MgIn2 (P2/m) / DFT (r2SCAN) / formation energy -0.1 eV/atom
TaNb2Mo (P4/mmm) / DFT (r2SCAN) / formation energy -0.1 eV/atom
Ba4Mn3PuO12 (C2/m) / r2SCAN+U / formation energy -2.8 eV/atom
Rb2NaWF6 (Fm-3m) / r2SCAN+U / formation energy -2.9 eV/atom
Pt9Al2Sb (P4/mmm) / DFT (r2SCAN) / formation energy -0.6 eV/atom
Zr2IrPdCu2Al2 (P-4m2) / DFT (r2SCAN) / formation energy -0.7 eV/atom
Sr2NiB10 (Pbam) / DFT (r2SCAN) / formation energy -0.4 eV/atom
Rb3Tl3SnO8 (R-3m) / DFT (r2SCAN) / formation energy -1.3 eV/atom
Y8PSe3S4 (R-3m) / DFT (r2SCAN) / formation energy -2.2 eV/atom
Zr3NbTe8 (R-3m) / r2SCAN+rVV10 / formation energy -0.9 eV/atom
Sr2Rh2Cu3 (C2/m) / DFT (r2SCAN) / formation energy -0.2 eV/atom
La3RhPt2In3 (P-62m) / DFT (r2SCAN) / formation energy -1.0 eV/atom
SrCu4As3 (P4/mmm) / DFT (r2SCAN) / formation energy -0.4 eV/atom
SrMg2Hf2O7 (I4/mmm) / DFT (r2SCAN) / formation energy -3.4 eV/atom
Th2Se5 (Pbcn) / DFT (r2SCAN) / formation energy -1.8 eV/atom
Y4NiIr2 (R-3m) / DFT (r2SCAN) / formation energy -0.7 eV/atom
SrZrZn4 (P6/mmm) / DFT (r2SCAN) / formation energy -0.3 eV/atom
LaAuAs (P63/mmc) / DFT (r2SCAN) / formation energy -1.2 eV/atom
Cs2NpI2Br4 (I4/mmm) / r2SCAN+U / formation energy -1.8 eV/atom
Ba2NdSbO6 (Fm-3m) / DFT (r2SCAN) / formation energy -2.9 eV/atom
YMg2Rh (Cmcm) / DFT (r2SCAN) / formation energy -0.5 eV/atom
C10H14Cl6Ga2S2 (C2/c) / r2SCAN+rVV10 / formation energy -0.4 eV/atom
Sr2InSnO6 (P21/c) / DFT (r2SCAN) / formation energy -2.2 eV/atom
LaY2InC (P4/mmm) / DFT (r2SCAN) / formation energy -0.6 eV/atom
CuAl2 (Pnma) / DFT (r2SCAN) / formation energy -0.1 eV/atom; vs lab value: CuAl2 (I4/mcm): formation enthalpy = -9.75 kcal/mol (298 K)
C28H22Cl2N4O8Re2 (P-1) / r2SCAN+rVV10 / formation energy -0.3 eV/atom
CuMgZn2Se4 (I-42m) / DFT (r2SCAN) / formation energy -0.8 eV/atom
Zr6PdC4 (Cmcm) / DFT (r2SCAN) / formation energy -0.9 eV/atom
Sc4Ta2In3N3 (C2/c) / DFT (r2SCAN) / formation energy -1.2 eV/atom
Ba2AuZn4Ga3 (P-4m2) / DFT (r2SCAN) / formation energy -0.4 eV/atom
Ba2Si3 (Cmcm) / DFT (r2SCAN) / formation energy -0.5 eV/atom
C10H6Cu2N4 (C2/c) / r2SCAN+rVV10 / formation energy 0.1 eV/atom